Simulation summary

Task: estimate the r2SCAN+rVV10 result for the reaction P-O + H2S → P-SH + H-O of one molecule with one P-O bond in BPSG (Si$_{28}$B$_6$P$_4$O$_{75}$ model, Si:B:P = 14:3:2) (at one 1.59 Å bond picked as typical, with the attacked P bonded to 4 O, and the leaving O to 1 P and 1 Si at an angle of 129° to the bond, at the transition state) (remark: the glass is a bond-switching model; other bonds change too; the highest of 2 saddles; a higher saddle may lie on the way).
Answer: Bader charge on the attacked P atom 3.44 e, Bader charge of the leaving oxygen -1.53 e, Bader charge on the S atom of the molecule -0.44 e and net atomic charge of the transferred H from Bader analysis 0.68 e

Q: What does r2SCAN ΔSCF on r2SCAN+rVV10 geometries give for a C atom (in C2H5Zn; bonded to 2 H, C and Zn) of reacted ZnEt2 (split into C2H5Zn (on Ru) and C2H5 (on Ru)) on Ru(0001), with a quarter layer of O in hcp hollows (2×2) (coverage 0.57 per nm²) (remark: its lab check passed, but had no case like this; other products may be lower)?
A: The C 1s core-level binding energy (CLBE, Fermi-level reference, aligned to one measured peak) is 283.07 eV.

Q: What does PBEsol ΔSCF on r2SCAN+rVV10 geometries give for a surface Hf atom (bonded to H and 6 O; 2.1 Å below the adsorbate-free surface's top heavy atom) beside intact adsorbed AlHMe2 on hydroxylated monoclinic HfO2(-111), with 2.3 terminal OH and 2.3 bridging OH per nm² (coverage 0.76 per nm²) (remark: its lab check passed, but had no case like this; a bond of the surface opens; less sure for a transition metal in a compound)?
A: The Hf 4f7/2 chemical shift referenced to the substrate's own Hf 4f7/2 line is -0.02 eV.

Q: What does DD-RSH-CAM give for the cobalt interstitial in ordered In$_{0.5}$Al$_{0.5}$P in P$\bar{4}$m2 (remark: this charge state isn't settled)?
A: The Co–P nearest-neighbour bond length for charge +2 is 2.41 Å, the Co–P nearest-neighbour bond length for charge +1 is 2.35 Å and the Co–P nearest-neighbour bond length for charge 0 is 2.39 Å.

Task: estimate the rev-vdW-DF2 result for the reaction Al(CH3CH(CH2)CH3)3(g) + 3 Cu(P(CH3)3)Cp(g) → Cu3Al(s) + 3 CpH(g) + 3 CH3C(CH2)CH3(g) + 3 P(CH3)3(g) (remark: this method missed its lab check, putting depositions too far uphill).
Answer: reaction energy (electronic) 0.25 eV, ΔG$_{rxn}$ (200 °C, each gas at 1 bar) -3.53 eV, ΔG$_{rxn}$ (300 °C, each gas at 1 bar) -4.24 eV and ΔG$_{rxn}$ (400 °C, each gas at 1 bar) -4.93 eV

Q: What does TASK on r2SCAN+rVV10 geometries give for HfS2 (P-3m1) with Br on 2.08% of the S sites (6.2×10²⁰ cm⁻³) (bulk layered crystal, periodic array of neutral dopants, at the undoped r2SCAN+rVV10 lattice, no spin-orbit coupling) (remark: not checked against measurements)?
A: The electron–dopant scattering potential (rms matrix element × cell volume) for states 1.00 Å⁻¹ apart and 0.00 eV from the band edge is 32 eV Å³.

Q: What does RPBE give for Si$_2$N$_2$O in Cmc2$_1$ (sinoite structure, axes c < b < a, in tension along [100], other stresses relaxed)?
A: The σ$_{true}$ (tension, ε = 15%) is 39.6 GPa, the σ$_{true}$ (tension, ε = 17.5%) is 45.1 GPa, the σ$_{true}$ (tension, ε = 20%) is 50.0 GPa, the σ$_{true}$ (tension, ε = 22.5%) is 54.2 GPa, the σ$_{true}$ (tension, ε = 25%) is 57.8 GPa and the σ$_{true}$ (tension, ε = 27.5%) is 60.6 GPa.

Task: estimate the r2SCAN meta-GGA result for an O atom (bonded to 1 In and 2 Ga; 2.29 Å from the defect) at an O vacancy holding one H (charge -1; as H on metal; the missing O was bonded to 1 In, 1 Ga and 2 Zn; nearest metals In at 1.6 Å, Ga at 1.6 Å, Zn at 2.5 Å, Ga at 2.9 Å and Zn at 2.9 Å) in amorphous multicomponent oxide with In, Ga and Zn cations in a mole ratio of 1:1:2 (remark: not checked against measurements; a learned potential made the glass; metals trap two of the electrons, and in HSE06 such forms are almost never as stable as charge +1; without the cell's charged background, about 0.2 eV higher per unit of positive charge; with the core hole its sign may differ).
Answer: O 1s binding energy shift in the initial-state approximation, relative to the O mean in the pristine film -0.34 eV and O 1s binding energy shift in the initial-state approximation, relative to the same atom without the defect -0.57 eV